Simulation summary

Crystal & Symmetry & Method & Remark & Mixing energy relative to YTiPd6 and YTiCu6 in the Pmm2 structure [meV per atom] \\
\hline
YTiCu3Pd3 & Pm, #6 & HSE12s & doubtful: the cell and its end members may not have kept one structure & -52.72 \\
YTiCu5Pd & Pmm2, #25 & MS-PBEl & doubtful: it includes the strain energy of another functional's geometry & -21.73 \\
YTiCu2Pd4 & Pmm2, #25 & MS-PBEl & doubtful: it includes the strain energy of another functional's geometry & -44.41 \\